Calculations on a C atom (bonded to H and 2 C; one of 4 alike) of intact adsorbed MgCp2 on amorphous SiO2 surface at a coverage of 4.1 OH per nm² (coverage 0.69 per nm²) with PBEsol ΔSCF on r2SCAN+rVV10 geometries (remark: not checked against measurements; one small patch, and a learned potential made the glass; the surface is metastable, as it has a lower form; partly dissociated, with a bond stretched by over 18%) yield a ΔBE(C 1s) vs. C bonded to H, 2 C and Mg in MgCp2(g) of -1.25 eV.